formula & symmetry & system & method & κl,avg (300 K, phonon BTE, r2SCAN+U) [W/m·K] & smallest principal value of the lattice thermal conductivity tensor at room temperature from the Boltzmann transport equation with r²SCAN+U [W/m·K] & ratio of κph along the most conductive direction to that along the least conductive (300 K, Boltzmann equation, r²SCAN+U) & mean fractional linewidth ⟨Γ/ω⟩ at room temperature from the r2SCAN+U phonon Boltzmann equation [%] & wave-like tunneling fraction of the lattice thermal conductivity at room temperature from the Boltzmann transport equation with r2SCAN+U [%] \\
\hline
tetragonal AlTiTaO₆ & P4₂nm, No. 102 & temperature: 300 & Boltzmann equation in r2SCAN+U & 3.65 & 3.63 & 1.01 & 4.65 & 21.28 \\